First-principles data

Rh3Cu (space group P-6m2) / PBEsol / electronic DOS in a window of about ±0.2 eV centered on the Fermi energy 1.447 states/eV per atom / average v_F 3.169 10⁵ m/s / modulus of rigidity (Hill average) 104.7 GPa / Hill-averaged Young's modulus 276.2 GPa / elastic tensor component C11 436.2 GPa / elastic tensor component C12 171.9 GPa
PdAu4Ag4(100) slab (space group I4/mmm), 8.6 Å film / AM05 (remark: doubtful) / electronic DOS in a window of about ±0.2 eV centered on the Fermi energy 0.355 states/eV per atom
ScTi2Ru3 (space group P4/mmm), (110) surface, 8.7 Å film / HISS (remark: doubtful) / electronic DOS in a window of about ±0.2 eV centered on the Fermi energy 0.448 states/eV per atom
BaZnGe3(100) slab (space group I4mm), 9.4 Å film / r²SCAN (remark: doubtful) / electronic DOS in a window of about ±0.2 eV centered on the Fermi energy 0.379 states/eV per atom
Ba5RhAu2 (space group Pbam), (010) surface, 13.4 Å film / PBEsol / electronic DOS in a window of about ±0.2 eV centered on the Fermi energy 0.805 states/eV per atom
HfAgZn (space group P-6m2) / r²SCAN / electronic DOS in a window of about ±0.2 eV centered on the Fermi energy 0.558 states/eV per atom / average v_F 5.212 10⁵ m/s
ordered Mg0.5Zn0.5Sc(110) slab (space group P4mm), 6.6 Å film / HSE06 / electronic DOS in a window of about ±0.2 eV centered on the Fermi energy 0.661 states/eV per atom
ordered InP0.5Sb0.5(010) slab (space group P21/m), 5.5 Å film / PBEsol / electronic DOS in a window of about ±0.2 eV centered on the Fermi energy 0.524 states/eV per atom
Sr2Ag2Ga (space group C2/c) / PBEsol / electronic DOS in a window of about ±0.2 eV centered on the Fermi energy 0.611 states/eV per atom / modulus of rigidity (Hill average) 16.34 GPa / Hill-averaged Young's modulus 43.43 GPa / ν (Hill average) 0.329 / polycrystalline longitudinal sound velocity 3.275 km s⁻¹ / transverse acoustic velocity v_T in polycrystalline form 1.655 km s⁻¹
Pt6Ni5P(001) slab (space group Immm), 17.2 Å film / PBEsol / electronic DOS in a window of about ±0.2 eV centered on the Fermi energy 1.317 states/eV per atom / spin polarization near the Fermi level -45.07 % / largest local magnetic moment (spin contribution) 0.732 μ_B
TaWMo2P4 (space group P3m1), (11-20) surface, 6.4 Å film / HSE06 / electronic DOS in a window of about ±0.2 eV centered on the Fermi energy 0.533 states/eV per atom
Sc5PtNi4(101) slab (space group P4/mmm), 9.3 Å film / r²SCAN / electronic DOS in a window of about ±0.2 eV centered on the Fermi energy 0.728 states/eV per atom
La4SnSe3(100) slab (space group I4/mmm), 12.3 Å film / HSE06 / electronic DOS in a window of about ±0.2 eV centered on the Fermi energy 0.284 states/eV per atom
RhAuIn4(101) slab (space group P4/mmm), 14.8 Å film / HSEsol (remark: doubtful) / electronic DOS in a window of about ±0.2 eV centered on the Fermi energy 0.394 states/eV per atom
CaPd2In7 (space group I4/mmm) / PBEsol / electronic DOS in a window of about ±0.2 eV centered on the Fermi energy 0.353 states/eV per atom / modulus of rigidity (Hill average) 28.19 GPa / Hill-averaged Young's modulus 74.16 GPa / elastic tensor component C11 111.3 GPa / elastic tensor component C12 36.90 GPa / elastic tensor component C13 49.68 GPa
Zr4RhGa(100) slab (space group I422), 9.9 Å film / LDA / electronic DOS in a window of about ±0.2 eV centered on the Fermi energy 1.108 states/eV per atom
zirconium(110) slab (space group Fm-3m), 4.7 Å film / LDA / electronic DOS in a window of about ±0.2 eV centered on the Fermi energy 1.673 states/eV per atom
TiNb4C4 (space group I4/m), (001) surface, 4.4 Å film / LDA / electronic DOS in a window of about ±0.2 eV centered on the Fermi energy 0.517 states/eV per atom
TaWAu, (100) film, about 8 Å thick, with Pt for the outermost Au / HSE06 / electronic DOS in a window of about ±0.2 eV centered on the Fermi energy 0.462 states/eV per atom
Ca8Y(001) slab (space group I4/mmm), 5.4 Å film / HSE06 (remark: doubtful) / electronic DOS in a window of about ±0.2 eV centered on the Fermi energy 1.046 states/eV per atom
Co2Ga2Sn (space group P-3m1), (0001) surface, 9.7 Å film / LDA / electronic DOS in a window of about ±0.2 eV centered on the Fermi energy 0.750 states/eV per atom
ErAu4 (space group I4/m) / HSE03 / electronic DOS in a window of about ±0.2 eV centered on the Fermi energy 1.174 states/eV per atom / spin polarization near the Fermi level -76.55 % / largest local magnetic moment (spin contribution) 2.561 μ_B
TaRu (space group Cmmm) / PBEsol / electronic DOS in a window of about ±0.2 eV centered on the Fermi energy 0.857 states/eV per atom / average v_F 4.538 10⁵ m/s
ZrMnGe2(101) slab (space group P4/nmm), 10.4 Å film / r²SCAN (remark: doubtful) / electronic DOS in a window of about ±0.2 eV centered on the Fermi energy 0.499 states/eV per atom / spin polarization near the Fermi level 15.49 % / largest local magnetic moment (spin contribution) 3.968 μ_B